[r²SCAN with HSE06 band edges] AlZn2O2N (space group Cmc2_1, No. 36), F_O: charge-state transition level (+1/0) referenced to the VBM = 3.26 eV, charge-state transition level (+1/0) under the CBM = 0.05 eV
[HSE06] ScAgS2 (space group P-3m1, No. 164), N_S (remark: further charges may be stable): charge-state transition level (+1/-1) referenced to the VBM = 0.10 eV, charge-state transition level (+1/-1) under the CBM = 1.83 eV
[r²SCAN with HSE06 band edges] SrLi4P2 (space group R-3m, No. 166), H_i: charge-state transition level (+1/-1) referenced to the VBM = 0.87 eV, charge-state transition level (+1/-1) under the CBM = 0.78 eV
[HSE06] high-temperature clinoenstatite (MgSiO3) (space group C2/c), Ce on Mg's site, site 4e at 0 0.74 0.25 (remark: further charges may be stable): charge-state transition level (+2/+1) referenced to the VBM = 1.50 eV, charge-state transition level (+2/+1) under the CBM = 5.08 eV, charge-state transition level (+1/0) referenced to the VBM = 6.51 eV, charge-state transition level (+1/0) under the CBM = 0.07 eV
[r²SCAN with HSE06 band edges] TbLiSe2 (space group R-3m, No. 166), Li_i (remark: 4f levels left out): charge-state transition level (+1/0) referenced to the VBM = 2.29 eV, charge-state transition level (+1/0) under the CBM = 0.02 eV
[DD-RSH-CAM] Al2CuAgO4 (space group P-6m2, No. 187), Al_Cu (remark: further charges may be stable): charge-state transition level (+2/+1) referenced to the VBM = 1.26 eV, charge-state transition level (+2/+1) under the CBM = 1.85 eV, charge-state transition level (+1/0) referenced to the VBM = 2.39 eV, charge-state transition level (+1/0) under the CBM = 0.71 eV
[r²SCAN+rVV10 with HSE06 band edges] Cd4SeS3 (space group Pmn2_1, No. 31), V_S, on the 4b lattice site at 0.25, 0.33, 0.11 (remark: further charges may be stable): charge-state transition level (+2/0) referenced to the VBM = 0.99 eV, charge-state transition level (+2/0) under the CBM = 1.06 eV
[HSE06] zinc-blende GaSb (space group F-43m, No. 216), V_Ga-V_Sb associate: charge-state transition level (0/-2) referenced to the VBM = 0.45 eV, charge-state transition level (0/-2) under the CBM = 0.30 eV
[r²SCAN with HSE06 band edges] alpha-NaFeO2-type SrHfN2 (space group R-3m), Al on Hf's site: charge-state transition level (+3/-1) referenced to the VBM = 0.42 eV, charge-state transition level (+3/-1) under the CBM = 0.77 eV
[HSE06] Zn3CdSe4 (space group P-4m2, No. 115), Se_Zn, Wyckoff 1d, x = 0, y = 0, z = 0.5 (remark: further charges may be stable): charge-state transition level (+2/+1) referenced to the VBM = 0.15 eV, charge-state transition level (+2/+1) under the CBM = 1.96 eV, charge-state transition level (+1/0) referenced to the VBM = 0.58 eV, charge-state transition level (+1/0) under the CBM = 1.53 eV, charge-state transition level (0/-2) referenced to the VBM = 1.82 eV, charge-state transition level (0/-2) under the CBM = 0.29 eV
[r²SCAN with HSE06 band edges] Al2SrS4 (space group Fddd, No. 70), Sr_i (remark: further charges may be stable): charge-state transition level (+2/+1) referenced to the VBM = 3.58 eV, charge-state transition level (+2/+1) under the CBM = 1.23 eV
[HSE06] monoclinic HfO2, Sn_Hf-Ta_Hf associate (remark: some electrons of Sn_Hf–Ta_Hf(-2) may be the host's own; some electrons of Sn_Hf–Ta_Hf(-3) may be the host's own): charge-state transition level (-2/-3) referenced to the VBM = 5.56 eV, charge-state transition level (-2/-3) under the CBM = 0.13 eV
[HSE06] SnAlCuSe4 (space group I-4, No. 82), H_i (remark: further charges may be stable): charge-state transition level (+1/-1) referenced to the VBM = 1.29 eV, charge-state transition level (+1/-1) under the CBM = 0.29 eV
[r²SCAN with HSE06 band edges] pyrope (Al2Mg3Si3O12), Li_Mg (remark: further charges may be stable): charge-state transition level (0/-1) referenced to the VBM = 1.65 eV, charge-state transition level (0/-1) under the CBM = 5.40 eV
[HSE06] cubic Y2O3, Ca_Y-Si_Y associate (remark: the host may rearrange around Ca_Y–Si_Y(+2)): charge-state transition level (+2/+1) referenced to the VBM = 0.68 eV, charge-state transition level (+2/+1) under the CBM = 4.98 eV
[r²SCAN with HSE06 band edges] brownmillerite Al2Ca2O5, Al_i (remark: further charges may be stable): charge-state transition level (+3/+1) referenced to the VBM = 3.81 eV, charge-state transition level (+3/+1) under the CBM = 1.49 eV
[HSE06] quartz (SiO2) (space group P3_221, No. 154), S_O-H_i associate: charge-state transition level (+1/-1) referenced to the VBM = 5.03 eV, charge-state transition level (+1/-1) under the CBM = 2.76 eV
[HSE06] baddeleyite (ZrO2), V_O-V_Zr associate (remark: the host may rearrange around v_O–v_Zr(+2); a lower state of v_O–v_Zr(+2) may be missing; the host may rearrange around v_O–v_Zr(+1)): charge-state transition level (+2/+1) referenced to the VBM = 0.97 eV, charge-state transition level (+2/+1) under the CBM = 4.24 eV
[r²SCAN+rVV10 with HSE06 band edges] ZnHg2Se3 (space group Cc, No. 9), V_Se, crystallographic site 4a located at 0.15, 0.09, 0.39 (remark: further charges may be stable): charge-state transition level (+2/0) referenced to the VBM = 0.43 eV, charge-state transition level (+2/0) under the CBM = 0.14 eV
[r²SCAN with HSE06 band edges] GaIr2Nb2Sb (space group I-42d, No. 122), V_Nb: charge-state transition level (+1/0) referenced to the VBM = 0.58 eV, charge-state transition level (+1/0) under the CBM = 0.40 eV, charge-state transition level (0/-1) referenced to the VBM = 0.65 eV, charge-state transition level (0/-1) under the CBM = 0.32 eV, charge-state transition level (-1/-2) referenced to the VBM = 0.66 eV, charge-state transition level (-1/-2) under the CBM = 0.31 eV
[HSE06] Sc2S3 (space group C2/m, No. 12), Zn_Sc, Wyckoff position 4g (0, 0.33, 0): charge-state transition level (+1/-1) referenced to the VBM = 0.41 eV, charge-state transition level (+1/-1) under the CBM = 1.51 eV
[HSE06] InAsS3 (space group Cmc2_1, No. 36), H_i: charge-state transition level (+1/-1) referenced to the VBM = 1.05 eV, charge-state transition level (+1/-1) under the CBM = 0.45 eV
[HSE06] Ba3Sb2O (space group Pbam), C on O's site (remark: further charges may be stable): charge-state transition level (0/-1) referenced to the VBM = 0.24 eV, charge-state transition level (0/-1) under the CBM = 0.71 eV
[r²SCAN with HSE06 band edges] MoDyO4Cl (space group C2/m, No. 12), N_O, Wyckoff 8j, x = 0.2, y = 0.31, z = 0.15 (remark: 4f levels left out): charge-state transition level (0/-1) referenced to the VBM = 1.54 eV, charge-state transition level (0/-1) under the CBM = 2.26 eV